Relaxed structures from a DFT study of Hf on Au's site at the 1/2⟨110⟩ 60° dislocation in Au (Fm-3m)

They can include metastable forms and reference structures, such as a clean host or a free molecule. Learned potentials proposed many of the starting structures, and made any amorphous part.

The defect in the dipole's cell (Au629Hf), relaxed in PBEsol with the first 423 atoms held:
630
Lattice="43.9403 0 -0.7218 1.2405 28.2963 0.7132 0 0 8.6613" pbc="T T T"
Au 20.598 1.246 -0.286
Au 22.343 3.484 -0.265
Au 42.462 10.467 -0.264
Au 44.093 12.923 -0.321
Au 29.203 5.614 -0.243
Au 34.266 5.583 -0.192
Au 24.117 5.735 -0.234
Au 30.933 7.942 -0.177
Au 25.957 8.037 -0.189
Au 40.888 8.031 -0.162
Au 37.557 10.347 -0.157
Au 39.33 5.637 -0.109
Au 35.922 7.942 -0.146
Au 32.637 10.303 -0.128
Au 27.719 10.375 -0.126
Au 42.842 3.41 -0.025
Au 24.541 12.894 -0.036
Au 21.354 15.452 0.074
Au 23.052 17.79 0.144
Au 19.93 20.302 0.224
Au 3.418 10.666 0.269
Au 21.758 22.606 0.272
Au 23.527 24.86 0.304
Au 1.867 8.208 0.388
Au 1.799 15.387 0.369
Au 20.11 27.293 0.397
Au 0.494 5.775 0.713
Au 2.457 1.239 0.805
Au 4.097 3.591 0.917
Au 23.183 1.144 1.118
Au 7.662 1.351 1.085
Au 18.012 1.334 1.193
Au 12.848 1.4 1.218
Au 24.919 3.391 1.15
Au 19.751 3.582 1.217
Au 31.735 5.588 1.218
Au 26.666 5.664 1.198
Au 21.545 5.822 1.233
Au 5.761 5.899 1.224
Au 43.357 8.107 1.224
Au 40.011 10.398 1.245
Au 41.647 12.837 1.196
Au 9.334 3.659 1.262
Au 14.542 3.7 1.284
Au 36.798 5.597 1.295
Au 16.305 5.97 1.303
Au 33.429 7.931 1.283
Au 28.44 7.978 1.257
Au 38.409 7.977 1.301
Au 23.492 8.119 1.263
Au 18.646 8.322 1.307
Au 30.175 10.324 1.317
Au 35.1 10.313 1.308
Au 25.274 10.454 1.323
Au 43.805 1.14 1.448
Au 41.872 5.698 1.374
Au 11.007 5.981 1.366
Au 9.122 8.33 1.445
Au 13.89 8.419 1.369
Au 20.42 10.669 1.357
Au 15.572 10.831 1.417
Au 26.977 12.796 1.392
Au 22.11 13.006 1.426
Au 10.721 10.801 1.496
Au 12.356 13.234 1.533
Au 17.24 13.196 1.471
Au 23.786 15.341 1.499
Au 18.917 15.545 1.533
Au 4.005 22.616 1.545
Au 2.067 27.171 1.468
Au 5.866 10.718 1.619
Au 7.485 13.149 1.627
Au 9.132 15.587 1.625
Au 14.023 15.634 1.564
Au 20.619 17.889 1.6
Au 10.79 18.008 1.618
Au 15.715 18.008 1.606
Au 7.477 20.34 1.625
Au 12.456 20.394 1.639
Au 9.081 22.722 1.625
Au 5.604 24.982 1.56
Au 7.237 27.334 1.633
Au 4.296 8.295 1.67
Au 4.246 15.476 1.737
Au 5.88 17.917 1.686
Au 2.531 20.204 1.712
Au 22.399 20.224 1.661
Au 17.445 20.357 1.665
Au 14.144 22.739 1.703
Au 19.211 22.674 1.725
Au 10.732 25.063 1.705
Au 0.971 10.565 1.813
Au 2.598 13.026 1.765
Au 20.953 24.951 1.775
Au 15.841 25.058 1.786
Au 22.688 27.201 1.808
Au 12.407 27.382 1.825
Au 17.54 27.356 1.858
Au 1.488 3.501 2.22
Au 3.093 5.848 2.314
Au 5.052 1.319 2.366
Au 20.598 1.246 2.601
Au 10.262 1.38 2.627
Au 22.343 3.484 2.622
Au 6.723 3.623 2.591
Au 29.203 5.614 2.644
Au 42.462 10.467 2.623
Au 44.093 12.923 2.566
Au 15.429 1.388 2.66
Au 11.938 3.695 2.737
Au 17.148 3.66 2.698
Au 34.266 5.583 2.695
Au 24.117 5.735 2.653
Au 18.942 5.908 2.709
Au 30.933 7.942 2.711
Au 35.922 7.942 2.741
Au 25.957 8.037 2.698
Au 40.888 8.031 2.725
Au 21.054 8.219 2.725
Au 37.557 10.347 2.73
Au 39.33 5.637 2.779
Au 8.383 5.939 2.796
Au 13.651 5.997 2.784
Au 11.514 8.386 2.846
Au 16.263 8.397 2.781
Au 32.637 10.303 2.759
Au 27.719 10.375 2.761
Au 22.843 10.556 2.78
Au 17.998 10.77 2.828
Au 42.842 3.41 2.863
Au 13.146 10.839 2.897
Au 24.541 12.894 2.851
Au 19.678 13.114 2.891
Au 14.798 13.238 2.943
Au 3.031 24.902 2.941
Au 6.713 8.3 2.967
Au 8.297 10.752 2.992
Au 9.92 13.196 3.019
Au 21.354 15.452 2.961
Au 11.576 15.624 3.033
Au 16.472 15.608 2.99
Au 23.052 17.79 3.031
Au 18.173 17.963 3.049
Au 6.548 22.679 3.028
Au 4.653 27.264 2.984
Au 5.044 13.1 3.134
Au 6.69 15.538 3.118
Au 8.333 17.971 3.086
Au 13.252 18.023 3.052
Au 4.998 20.283 3.091
Au 19.93 20.302 3.111
Au 9.963 20.378 3.069
Au 14.952 20.387 3.098
Au 11.613 22.74 3.112
Au 8.168 25.039 3.072
Au 3.418 10.666 3.156
Au 3.428 17.845 3.199
Au 21.758 22.606 3.159
Au 16.676 22.719 3.165
Au 23.527 24.86 3.191
Au 18.393 25.019 3.232
Au 13.289 25.069 3.204
Au 9.827 27.364 3.191
Au 1.867 8.208 3.275
Au 1.799 15.387 3.256
Au 20.11 27.293 3.284
Au 14.975 27.384 3.3
Au 0.494 5.775 3.6
Au 2.457 1.239 3.692
Au 4.097 3.591 3.804
Au 23.183 1.144 4.005
Au 7.662 1.351 3.972
Au 24.919 3.391 4.037
Au 18.012 1.334 4.08
Au 12.848 1.4 4.105
Au 19.751 3.582 4.104
Au 9.334 3.659 4.149
Au 31.735 5.588 4.105
Au 26.666 5.664 4.085
Au 21.545 5.822 4.12
Au 5.761 5.899 4.111
Au 28.44 7.978 4.144
Au 43.357 8.107 4.111
Au 40.011 10.398 4.132
Au 41.647 12.837 4.083
Au 14.542 3.7 4.171
Au 36.798 5.597 4.182
Au 16.305 5.97 4.191
Au 33.429 7.931 4.17
Au 38.409 7.977 4.188
Au 23.492 8.119 4.15
Au 18.646 8.322 4.194
Au 30.175 10.324 4.204
Au 35.1 10.313 4.195
Au 25.274 10.454 4.21
Au 20.42 10.669 4.245
Au 43.805 1.14 4.335
Au 41.872 5.698 4.261
Au 11.007 5.981 4.253
Au 9.122 8.33 4.332
Au 13.89 8.419 4.257
Au 15.572 10.831 4.304
Au 26.977 12.796 4.279
Au 22.11 13.006 4.313
Au 10.721 10.801 4.383
Au 12.356 13.234 4.42
Au 17.24 13.196 4.358
Au 23.786 15.341 4.386
Au 18.917 15.545 4.42
Au 4.005 22.616 4.433
Au 5.604 24.982 4.447
Au 2.067 27.171 4.355
Au 5.866 10.718 4.506
Au 7.485 13.149 4.514
Au 9.132 15.587 4.512
Au 14.023 15.634 4.451
Au 20.619 17.889 4.487
Au 10.79 18.008 4.505
Au 15.715 18.008 4.493
Au 22.399 20.224 4.548
Au 7.477 20.34 4.512
Au 12.456 20.394 4.526
Au 9.081 22.722 4.512
Au 7.237 27.334 4.52
Au 4.296 8.295 4.557
Au 4.246 15.476 4.624
Au 5.88 17.917 4.573
Au 2.531 20.204 4.599
Au 17.445 20.357 4.552
Au 14.144 22.739 4.59
Au 19.211 22.674 4.612
Au 10.732 25.063 4.592
Au 0.971 10.565 4.7
Au 2.598 13.026 4.652
Au 20.953 24.951 4.662
Au 15.841 25.058 4.673
Au 22.688 27.201 4.695
Au 12.407 27.382 4.712
Au 17.54 27.356 4.746
Au 1.488 3.501 5.107
Au 3.093 5.848 5.201
Au 5.052 1.319 5.253
Au 20.598 1.246 5.488
Au 10.262 1.38 5.514
Au 15.429 1.388 5.547
Au 22.343 3.484 5.51
Au 6.723 3.623 5.478
Au 29.203 5.614 5.531
Au 24.117 5.735 5.54
Au 42.462 10.467 5.51
Au 44.093 12.923 5.453
Au 11.938 3.695 5.624
Au 17.148 3.66 5.586
Au 34.266 5.583 5.582
Au 18.942 5.908 5.596
Au 30.933 7.942 5.598
Au 35.922 7.942 5.628
Au 25.957 8.037 5.586
Au 40.888 8.031 5.612
Au 21.054 8.219 5.612
Au 32.637 10.303 5.647
Au 37.557 10.347 5.617
Au 27.719 10.375 5.648
Au 39.33 5.637 5.666
Au 8.383 5.94 5.683
Au 13.651 5.997 5.671
Au 11.514 8.386 5.733
Au 16.263 8.397 5.668
Au 22.843 10.556 5.667
Au 17.998 10.77 5.715
Au 24.541 12.894 5.738
Au 42.842 3.41 5.75
Au 13.145 10.839 5.784
Au 19.678 13.114 5.778
Au 14.798 13.238 5.83
Au 21.354 15.452 5.848
Au 3.031 24.902 5.828
Au 6.713 8.3 5.855
Au 8.297 10.752 5.879
Au 9.92 13.196 5.906
Au 11.576 15.624 5.92
Au 16.472 15.608 5.877
Au 23.052 17.79 5.918
Au 13.252 18.023 5.939
Au 18.173 17.963 5.936
Au 6.548 22.679 5.916
Au 4.653 27.264 5.871
Au 3.418 10.666 6.043
Au 5.044 13.1 6.021
Au 6.69 15.538 6.005
Au 8.333 17.971 5.973
Au 4.998 20.283 5.978
Au 19.93 20.302 5.998
Au 9.963 20.378 5.956
Au 14.952 20.387 5.985
Au 21.758 22.606 6.046
Au 11.613 22.74 5.999
Au 8.168 25.039 5.959
Au 1.799 15.387 6.143
Au 3.428 17.845 6.086
Au 16.676 22.719 6.052
Au 23.527 24.86 6.078
Au 18.393 25.019 6.119
Au 13.289 25.069 6.091
Au 9.827 27.364 6.078
Au 1.867 8.208 6.162
Au 20.11 27.293 6.171
Au 14.975 27.384 6.187
Au 0.494 5.775 6.487
Au 2.457 1.239 6.579
Au 4.097 3.591 6.692
Au 23.183 1.144 6.893
Au 7.662 1.351 6.859
Au 24.919 3.391 6.925
Au 18.012 1.334 6.968
Au 12.848 1.4 6.992
Au 19.751 3.582 6.991
Au 9.334 3.659 7.037
Au 31.735 5.588 6.992
Au 26.666 5.664 6.973
Au 21.545 5.822 7.007
Au 5.761 5.899 6.998
Au 28.44 7.978 7.031
Au 23.492 8.119 7.038
Au 43.357 8.107 6.999
Au 40.011 10.398 7.019
Au 41.647 12.837 6.971
Au 14.542 3.7 7.058
Au 36.798 5.597 7.069
Au 41.872 5.698 7.149
Au 11.007 5.981 7.14
Au 16.305 5.97 7.078
Au 33.429 7.931 7.057
Au 38.409 7.977 7.075
Au 18.646 8.322 7.081
Au 13.89 8.419 7.144
Au 30.175 10.324 7.091
Au 35.1 10.313 7.083
Au 25.274 10.454 7.098
Au 20.42 10.669 7.131
Au 43.805 1.14 7.223
Au 9.122 8.33 7.219
Au 15.572 10.831 7.191
Au 26.977 12.796 7.167
Au 22.11 13.006 7.2
Au 17.24 13.196 7.245
Au 2.067 27.171 7.242
Au 10.721 10.801 7.27
Au 12.356 13.234 7.307
Au 23.786 15.341 7.274
Au 18.917 15.545 7.307
Au 14.023 15.634 7.338
Au 4.005 22.616 7.32
Au 5.604 24.982 7.334
Au 4.296 8.295 7.444
Au 5.866 10.718 7.393
Au 7.485 13.149 7.402
Au 9.132 15.587 7.399
Au 20.619 17.889 7.374
Au 10.79 18.008 7.392
Au 15.715 18.008 7.38
Au 22.399 20.224 7.435
Au 7.477 20.34 7.399
Au 12.456 20.394 7.413
Au 17.445 20.357 7.439
Au 9.081 22.722 7.399
Au 7.237 27.334 7.407
Au 2.598 13.026 7.539
Au 4.246 15.476 7.511
Au 5.88 17.917 7.461
Au 2.531 20.204 7.486
Au 14.144 22.739 7.477
Au 19.211 22.674 7.499
Au 20.953 24.951 7.549
Au 10.732 25.063 7.479
Au 0.971 10.565 7.586
Au 15.841 25.058 7.56
Au 22.688 27.201 7.582
Au 12.407 27.382 7.599
Au 17.54 27.356 7.633
Au 1.488 3.502 7.994
Au 5.052 1.319 8.14
Au 3.093 5.848 8.088
Au 10.262 1.38 8.401
Au 15.429 1.388 8.434
Au 6.723 3.623 8.365
Au 11.938 3.695 8.511
Au 17.148 3.66 8.472
Au 18.942 5.908 8.483
Au 21.054 8.219 8.499
Au 8.383 5.939 8.569
Au 13.651 5.997 8.558
Au 11.514 8.386 8.62
Au 16.263 8.397 8.555
Au 22.843 10.556 8.554
Au 17.998 10.77 8.602
Au 6.713 8.3 8.741
Au 13.146 10.839 8.671
Au 19.678 13.114 8.665
Au 14.798 13.238 8.717
Au 3.031 24.902 8.715
Au 8.297 10.752 8.766
Au 9.92 13.196 8.793
Au 11.576 15.624 8.807
Au 16.472 15.608 8.764
Au 13.252 18.023 8.826
Au 18.173 17.963 8.823
Au 9.963 20.378 8.843
Au 6.548 22.679 8.802
Au 8.168 25.039 8.846
Au 4.653 27.264 8.757
Au 5.044 13.1 8.908
Au 6.69 15.538 8.892
Au 8.333 17.971 8.86
Au 4.998 20.283 8.865
Au 14.952 20.387 8.872
Au 11.613 22.74 8.886
Au 16.676 22.719 8.939
Au 3.428 17.845 8.973
Au 18.393 25.019 9.006
Au 13.289 25.069 8.977
Au 9.827 27.364 8.965
Au 14.975 27.384 9.074
Au 30.897 0.946 -0.377
Au 25.762 1.047 -0.358
Au 36.049 0.958 -0.274
Au 27.48 3.317 -0.308
Au 32.586 3.259 -0.283
Au 37.707 3.281 -0.155
Au 39.204 12.779 -0.185
Au 40.849 15.216 -0.2
Au 42.471 17.647 -0.219
Au 41.221 1.051 -0.067
Au 29.419 12.724 -0.065
Au 34.317 12.695 -0.104
Au 35.975 15.117 -0.089
Au 37.597 17.563 -0.062
Au 31.092 15.087 -0.016
Au 26.217 15.23 0.035
Au 32.748 17.474 0.034
Au 39.171 20.021 -0.033
Au 27.896 17.571 0.098
Au 29.626 19.938 0.147
Au 34.372 19.933 0.097
Au 32.275 22.327 0.13
Au 37.455 22.377 0.132
Au 24.837 20.128 0.202
Au 26.927 22.433 0.219
Au 33.952 24.62 0.178
Au 28.721 24.674 0.231
Au 39.151 24.697 0.319
Au 30.443 26.945 0.269
Au 35.614 26.949 0.296
Au 25.272 27.097 0.326
Au 40.821 27.002 0.544
Au 42.776 22.467 0.579
Au 44.385 24.811 0.691
Au 33.464 0.946 1.096
Au 28.331 0.979 1.067
Au 30.031 3.28 1.133
Au 35.144 3.259 1.214
Au 43.294 15.286 1.171
Au 38.636 0.985 1.282
Au 36.763 12.727 1.302
Au 38.411 15.164 1.306
Au 40.024 17.602 1.316
Au 41.591 20.023 1.269
Au 40.271 3.333 1.358
Au 31.868 12.692 1.363
Au 33.537 15.081 1.396
Au 35.175 17.495 1.439
Au 28.653 15.142 1.455
Au 30.321 17.5 1.51
Au 36.771 19.969 1.502
Au 25.475 17.677 1.568
Au 31.992 19.9 1.565
Au 27.244 20.021 1.621
Au 34.871 22.34 1.556
Au 29.563 22.366 1.624
Au 31.331 24.63 1.641
Au 40.116 22.419 1.686
Au 24.323 22.522 1.693
Au 36.549 24.668 1.673
Au 26.119 24.762 1.711
Au 33.018 26.938 1.711
Au 27.859 27.004 1.734
Au 0.979 17.745 1.847
Au 38.211 26.97 1.832
Au 41.779 24.728 1.985
Au 43.416 27.075 2.108
Au 25.761 1.048 2.529
Au 30.887 0.965 2.509
Au 36.046 0.957 2.613
Au 27.48 3.318 2.579
Au 32.586 3.257 2.605
Au 44.022 20.101 2.551
Au 37.707 3.28 2.732
Au 39.205 12.774 2.701
Au 40.849 15.217 2.687
Au 42.471 17.649 2.669
Au 41.221 1.05 2.819
Au 29.42 12.727 2.822
Au 34.317 12.695 2.783
Au 35.98 15.102 2.8
Au 37.598 17.559 2.829
Au 31.095 15.091 2.872
Au 26.217 15.23 2.922
Au 32.751 17.479 2.918
Au 39.184 20.02 2.86
Au 1.445 22.538 2.919
Au 27.897 17.572 2.986
Au 29.625 19.944 3.035
Au 34.369 19.93 2.978
Au 32.205 22.329 3.029
Au 37.504 22.376 3.024
Au 24.836 20.127 3.088
Au 26.916 22.435 3.106
Au 33.923 24.635 3.078
Au 28.723 24.676 3.118
Au 39.161 24.697 3.208
Au 30.442 26.948 3.155
Au 35.603 26.947 3.182
Au 25.271 27.098 3.213
Au 40.822 27.002 3.431
Au 42.787 22.469 3.464
Au 44.386 24.812 3.579
Au 33.464 0.946 3.984
Au 28.33 0.979 3.955
Au 30.032 3.277 4.028
Au 35.143 3.26 4.101
Au 43.294 15.286 4.057
Au 38.637 0.987 4.169
Au 40.271 3.334 4.244
Au 36.763 12.724 4.195
Au 38.412 15.164 4.191
Au 40.026 17.603 4.205
Au 41.598 20.025 4.161
Au 31.867 12.692 4.25
Au 28.654 15.142 4.342
Au 33.536 15.082 4.284
Au 35.175 17.503 4.317
Au 30.321 17.501 4.398
Au 31.993 19.9 4.446
Au 36.773 19.975 4.368
Au 25.475 17.676 4.455
Au 27.244 20.023 4.506
Au 34.867 22.349 4.476
Au 29.563 22.367 4.514
Au 31.332 24.631 4.533
Au 36.55 24.671 4.533
Au 40.12 22.42 4.573
Au 24.325 22.523 4.583
Au 26.118 24.762 4.599
Au 33.016 26.941 4.59
Au 27.858 27.004 4.621
Au 0.979 17.745 4.733
Au 38.213 26.972 4.719
Au 41.776 24.727 4.872
Au 43.417 27.074 4.996
Au 30.897 0.945 5.398
Au 25.762 1.047 5.417
Au 44.026 20.1 5.441
Au 36.047 0.96 5.501
Au 27.48 3.317 5.467
Au 32.585 3.259 5.492
Au 37.707 3.28 5.619
Au 39.205 12.779 5.588
Au 40.849 15.217 5.575
Au 42.472 17.648 5.556
Au 41.222 1.051 5.706
Au 29.419 12.724 5.709
Au 34.317 12.694 5.67
Au 35.975 15.118 5.685
Au 37.598 17.562 5.716
Au 31.092 15.088 5.759
Au 26.217 15.229 5.809
Au 32.748 17.476 5.803
Au 39.175 20.028 5.75
Au 1.44 22.538 5.808
Au 27.895 17.571 5.872
Au 29.624 19.938 5.921
Au 34.375 19.941 5.858
Au 32.279 22.334 5.924
Au 37.459 22.388 5.914
Au 24.838 20.126 5.975
Au 26.927 22.433 5.993
Au 33.956 24.626 5.978
Au 28.721 24.674 6.003
Au 30.442 26.945 6.04
Au 39.154 24.7 6.098
Au 35.614 26.953 6.07
Au 25.272 27.098 6.1
Au 40.825 27.002 6.318
Au 42.775 22.468 6.352
Au 44.383 24.811 6.466
Au 28.331 0.977 6.842
Au 33.465 0.947 6.871
Au 30.034 3.271 6.911
Au 43.294 15.285 6.945
Au 35.143 3.26 6.989
Au 41.596 20.024 7.046
Au 38.648 0.996 7.057
Au 40.275 3.339 7.132
Au 31.869 12.693 7.136
Au 36.762 12.731 7.079
Au 38.41 15.165 7.079
Au 40.024 17.603 7.091
Au 28.653 15.143 7.229
Au 33.537 15.083 7.169
Au 35.171 17.511 7.208
Au 30.322 17.502 7.284
Au 25.475 17.677 7.342
Au 31.996 19.899 7.332
Au 36.748 19.998 7.264
Au 27.244 20.022 7.394
Hf 34.884 22.317 7.353
Au 29.573 22.361 7.399
Au 31.311 24.63 7.419
Au 36.524 24.657 7.432
Au 40.106 22.419 7.461
Au 24.328 22.523 7.468
Au 26.119 24.761 7.485
Au 33.023 26.926 7.482
Au 27.86 27.003 7.508
Au 0.98 17.744 7.621
Au 38.223 26.981 7.606
Au 41.774 24.726 7.76
Au 43.415 27.074 7.883
Au 44.024 20.1 8.327
Au 1.438 22.537 8.695
